{"compound": "reaction SiCl2I* → SiClI* + Cl* on Si-terminated ZrSi2(021) (axes c < a < b)", "method": "optB88-vdW//rev-vdW-DF2", "remark": "the same calculation in rev-vdW-DF2 missed its lab check; the barrier may be too low, as DFT didn't follow the whole path", "energy barrier for the surface reaction from the adsorbed initial state [eV]": 0.29}
{"compound": "hydrogen-covered silicon (110) surface", "system": "reaction H(g) + H* → H2(g) (abstraction by a radical) at a surface Si atom, 1.25 nm² surface cell", "method": "ωB97M-V//r2SCAN+rVV10 with a CCSD(T) cluster correction", "remark": "not checked against measurements", "energy of reaction between isolated reactants and isolated products [eV]": -1.05, "energy change from separated reactants to products still adsorbed on the surface [eV]": -1.09, "desorption energy of the gaseous product [eV]": 0.04}
{"compound": "Si adatom on the ThSi2-type LaSi2(101) surface with Si termination", "system": "ideal truncation of the bulk crystal", "method": "RPBE", "remark": "the same calculation in r2SCAN missed its lab check on pure metals' adatoms; its lowest form is Si vacancy plus 2 × Si adatom; a lower path may exist; another, rearranged cut of this plane is lower; this ideal face wouldn't be stable in equilibrium", "diffusion barrier E_m along [010] [eV]": 0.61, "saddle-point energy for migration along [010] relative to the path's lowest metastable state [eV]": 0.46, "hopping barrier across [010] [eV]": 1.59, "transition-state energy above the lowest-lying metastable state on the migration path across [010] [eV]": 1.44}
{"compound": "Nb(110) bearing 0.8 terrace Br per nm²", "system": "etch step *NbBr3 + *Br → NbBr4(g) (the Nb is an adatom, and takes Br from the terrace), 1.23 nm² surface cell", "method": "RPBE//r2SCAN+rVV10", "remark": "not checked against measurements; the saddle may be that of another motion", "activation energy [eV]": 0.48, "barrier for the reverse step, starting from the adsorbed products [eV]": 0.19}
{"compound": "LiPtGa2", "space_group": "Fm-3m", "method": "RPBE", "remark": "not checked against measurements", "S_F, summed over both spins [Å⁻²]": 26.8, "average Fermi velocity [×10⁵ m/s]": 11.4, "g(E_F), electronic density of states per atom at the Fermi level [states/(eV atom)]": 0.230}
{"compound": "gas-phase dissociative ionization e⁻ + SbH(NHMe)2 → SbH(NHMe) + NHMe⁺ (rearranged) + 2 e⁻", "method": "PBE0-D3(BJ)//ωB97X-D3(BJ)", "remark": "not checked against measurements", "thermochemical reaction threshold ΔE(0 K) [eV]": 8.42}
{"compound": "gas-phase dissociative electron attachment e⁻ + InMe2(SMe) → InMe2⁻ + SMe", "method": "PBE0-D3(BJ)//ωB97X-D3(BJ)", "remark": "not checked against measurements", "thermochemical reaction threshold ΔE(0 K) [eV]": 1.90}
{"compound": "CH3C(O)O* on Rh(111)", "method": "rev-vdW-DF2", "shortest O-Rh distance (adsorbate O, surface Rh) [Å]": 2.08, "longest carbon-hydrogen bond length in the adsorbate [Å]": 1.10, "internal C-C bond length of the adsorbate [Å]": 1.51, "C–O bond length in the adsorbate [Å]": 1.27}
{"compound": "C replacing Si at the coincidence interface between Si-terminated CoSi2(111) and Si-terminated 3C-SiC(111)", "system": "most open Si site, solute density 1/1.10 nm⁻², coincidence cell 9:13, twist 13.9°, ε(SiC) = 1.5%, 1.5%", "method": "r2SCAN", "remark": "not checked against measurements; an idealized interface, with no sites tried inside the SiC", "segregation energy relative to a substitutional site in bulk CoSi2 (negative = favorable segregation) [eV]": -1.14}
{"compound": "unsupported (11-20) nanosheet of 10 cation layers taken from the wurtzite polymorph of ZnO (P6_3mc)", "system": "2 H2O adsorbed on each surface per 29 Å² cell", "method": "PBEsol on r2SCAN+rVV10 geometries", "remark": "the same calculation in r2SCAN+rVV10 missed its lab check", "surface formation energy (mean of both faces, relative to the crystal and free H2O at 0 K) [J/m^2]": -0.34, "ΔE per adsorbed H2O with respect to the clean film (negative when adsorption is favored) [eV]": -1.257}
{"compound": "gaseous CrOCl⁺", "system": "triplet, cation of: chlorooxochromium", "method": "ωB97X-D3(BJ)", "remark": "a ground state's spin is unsure", "harmonic vibrational frequency of mode 1 of 3 (ascending order) [cm-1]": 174, "harmonic vibrational frequency of mode 2 of 3 (ascending order) [cm-1]": 534, "harmonic vibrational frequency of mode 3 of 3 (ascending order) [cm-1]": 1173}
{"compound": "(Zn, Hf)-codoped w-Al0.67Sc0.33N with Zn on 4.17% and Hf on 4.17% of cation sites", "system": "stress-free, Al28Sc16Hf2Zn2N48 SQS supercell, one configuration", "method": "r2SCAN+rVV10", "remark": "this method missed its lab check", "k_t² [%]": 23.8}
{"compound": "the gas-phase dissociative electron attachment e⁻ + InH(NH3) → In(NH3)⁻ (as loosely held pieces) + H", "method": "PBE0-D3(BJ)//ωB97X-D3(BJ)", "remark": "not checked against measurements", "thermochemical reaction threshold ΔE(0 K) [eV]": 2.22}
{"compound": "Cu", "space_group": "Fm-3m", "system": "(111) cleavage through a layer of substitutional Os on Cu sites, Γ_Os = 4.52 nm⁻² (1 per 4 primitive 2D cells), cell charge q = 0, cut between atomic planes spaced by 2.06 Å, post-cleavage state with Os on the geometry-optimized surface", "method": "r2SCAN", "work function (of the face with Os) [eV]": 5.09}
{"compound": "CHCOH* on Ru(10-11)", "method": "rev-vdW-DF2", "remark": "this method missed its lab check", "adsorption energy ΔE_ads (exothermic negative) [eV]": -3.97, "formation energy (gas-phase references: CH4, H2O, H2) [eV]": 1.53}
{"compound": "Σ5 (310) symmetric tilt grain boundary about the [001] axis in L12 Al3Sc, with Cu substituting for Sc", "system": "0.95 solutes per nm² of boundary", "method": "RPBE", "remark": "not checked against measurements", "segregation energy relative to the equivalent site in bulk Al3Sc (negative if bound), most stable site [eV]": -0.80}
{"compound": "vapor-phase elimination of atomic Br from GeCl2Br2 to give GeCl2Br", "method": "CCSD(T)//ωB97X-D3(BJ)", "remark": "not checked against measurements", "bond dissociation energy D_0 [eV]": 3.17}
{"compound": "lone Au atom on a free-standing graphene membrane with a divacancy, 4 of its perimeter carbon atoms being replaced by N", "method": "r2SCAN+rVV10", "remark": "this method missed its lab check", "binding strength at the deepest site, measured from the isolated atom (positive if bound) [eV]": 3.64, "most favourable site energy per Au atom relative to bulk Au [eV]": 0.17, "ΔE_min (ref. adatom on pristine sheet) [eV]": -3.14}
{"compound": "amorphous Ta2O5 (4.7 OH per nm²) with Ru(tmm)(CO)3 chemisorbed as O-Ru(CO)3(tmm·H)* via H transfer from O-H* to the tmm ligand", "system": "reaction Ru(CO)3(tmm·H)* + H2 → RuH(CO)3(tmm·H)* + H* (with that H on an atom that held the fragment, and then RuC7H8O3 leaves to the gas), at a gas pressure of 10 Pa, in a 1.27 nm² simulation cell", "method": "transition-state theory on HSE06-D3(BJ)//r2SCAN+rVV10", "remark": "not checked against measurements; one patch of a glass that a learned potential made; the slab has a lower form", "Arrhenius parameter E_a for the rate constant from the adsorbed state at 250 °C [eV]": 1.08, "log10 of the rate constant from the adsorbed state in s⁻¹ at 250 °C": 0.9, "log k_b (base 10, backward reaction, s⁻¹) at 250 °C": -2.2, "Arrhenius activation energy for desorption of the gaseous product at 250 °C [eV]": 1.16, "log10 of the first-order rate constant for desorption of the gaseous product in s⁻¹ at 250 °C": 8.0, "log10 of the reaction probability at 250 °C": -9.4}
{"compound": "amorphous InGaZnO4 generated with a cooling rate of 3 K/ps", "system": "O atom (neighbours Ga at 1.88 Å (which has 4 O), Zn at 2.00 Å (3 O), Zn at 2.10 Å (4 O), In at 2.18 Å (5 O); 2.97 Å from the defect) at an O vacancy (charge +2; the missing O was bonded to 1 In, 1 Ga and 2 Zn; nearest metals Zn at 2.2 Å, In at 2.5 Å, Ga at 2.7 Å, Zn at 3.0 Å and In at 3.5 Å)", "method": "r2SCAN with half a core hole", "remark": "such values missed their lab check; a learned potential made the glass; includes a lasting rearrangement of the glass", "O K-edge XANES onset shift (same atom, with defect minus without) [eV]": 0.22, "E_centroid(with defect) − E_centroid(without defect) for the same atom's O K-edge absorption [eV]": -0.01}
{"compound": "Sb on the Si site at the (111) twin boundary in MnP-type NiSi", "system": "segregation site: most open Si, boundary area per solute atom = 1.14 nm²", "method": "r2SCAN", "remark": "not checked against measurements", "segregation energy relative to a substitutional site in bulk NiSi (negative = favorable segregation) [eV]": -0.40}
{"compound": "La-doped layered hexagonal GaN (8.33% of cation sites, layers held flat)", "system": "stress-free, Ga44La4N48 SQS supercell, one configuration", "method": "PBEsol", "remark": "not checked against measurements", "a [Å]": 3.387, "lattice parameter c [Å]": 4.798}
{"compound": "free-standing (010) slab of nonpolar orthorhombic (Pbcn) Hf0.5Zr0.5O2 with 8 cation layers", "system": "Miller indices referred to a 4.9 × 5.7 × 5.2 Å cell, alternating Hf and Zr planes, clean surface", "method": "r2SCAN+rVV10", "remark": "not checked against measurements", "bond length averaged over cation layer 1 counting inward from the surface with the higher vacuum level E_vac [Å]": 2.042, "bond length averaged over cation layer 2 counting inward from the surface with the higher vacuum level E_vac [Å]": 2.087, "bond length averaged over cation layer 3 counting inward from the surface with the higher vacuum level E_vac [Å]": 2.089, "bond length averaged over cation layer 4 counting inward from the surface with the higher vacuum level E_vac [Å]": 2.089, "bond length averaged over cation layer 5 counting inward from the surface with the higher vacuum level E_vac [Å]": 2.089, "bond length averaged over cation layer 6 counting inward from the surface with the higher vacuum level E_vac [Å]": 2.089}
{"compound": "pair of neutral B and V atoms in vacuum", "system": "pair energy minus the sum of the isolated-atom energies, lowest state found", "method": "scalar-relativistic PBE0", "remark": "not checked against measurements", "V(r = 0.8 Å) [eV]": 53.62, "V(r = 0.9 Å) [eV]": 30.55, "V(r = 1 Å) [eV]": 17.22, "V(r = 1.1 Å) [eV]": 9.575, "V(r = 1.2 Å) [eV]": 5.070, "V(r = 1.3 Å) [eV]": 2.300}